Calculated properties

SrCaFe2O4 [P4/mmm, No. 123], superlattice with a 2 + 2 repeat
functional: PBEsol
density ρ: 5.209 g/cm3
avg. NN distance rNN: 2.058 Å
lattice constant a: 3.809 Å
unit-cell parameter c: 13.33 Å
mean nearest-neighbour (NN) distance of strontium for a coordination number of 8: 2.602 Å
mean nearest-neighbour (NN) distance of calcium for a coordination number of 8: 2.462 Å

bismuth telluride (Bi2Te3), atomically thin sheet, double layer, interlayer rotation 180°, Te–Te eclipsed across the interface
functional: PBE+D3(BJ)
ionization potential (IP): 5.1 eV

FeCoPdPtB4 [Pm], 1 + 1 superlattice
functional: LDA
mean nearest-neighbour (NN) distance of platinum for a coordination number of 4: 2.215 Å
mean nearest-neighbour (NN) distance of palladium for a coordination number of 4: 2.217 Å

WMoP2SbAs [Cm, No. 8], superlattice with a 1 + 1 repeat
functional: MACE-MPA-0 (machine-learned potential)
bulk modulus B0: 145 GPa

HfZrCN [Pm], 2 + 2 superlattice
functional: PET-OMAD-S (machine-learned potential)
V/N: 12 Å³ per atom

molybdenum ditelluride (MoTe2), atomically thin sheet, two monolayers in the same orientation, tellurium above tellurium
functional: rev-vdW-DF2
electron affinity χ: 4.0 eV

A15 Mo3Al
functional: PBE
density of states within about 0.4 eV of the Fermi energy: 0.445 states/eV per atom

CsLuSeS [P2/m], 1 + 1 superlattice
functional: PBEsol
hole effective mass mh* harmonically averaged over directions: 0.412 m₀

FePt2Ni [Pmmm, No. 47]
functional: AM05
net magnetic moment μ: 1.0 μB per atom

RbLaHf2O6 [Amm2, No. 38]
functional: PBE
E_form: -3.3 eV atom⁻¹

LuTlPI, atomically thin sheet, two monolayers in the same orientation, thallium above iodine
functional: rVV10
remark: doubtful
ionization potential (IP): 5.5 eV

BiSbSe2Te, sheet, two layers, parallel, Se over Te
functional: LDA
bilayer binding energy: 0.326 J m⁻²

ScInO3 [P3m1, No. 156], superlattice with a 3 + 3 repeat
functional: PBE
calculated bandgap energy: 1.5 eV

NbS2, sheet, two layers, turned 180°, S over Nb
functional: PBE+D3(BJ)
calculated bandgap energy: 0.0 eV

tungsten disulfide (WS2), atomically thin sheet
functional: rev-vdW-DF2
electron affinity χ: 4.0 eV

In2GaSe4, atomically thin sheet, double layer, interlayer rotation 180°, Se–Se eclipsed across the interface
functional: r²SCAN+D3(BJ)
density of states within about 0.2 eV of the Fermi energy: 0.432 states/eV per atom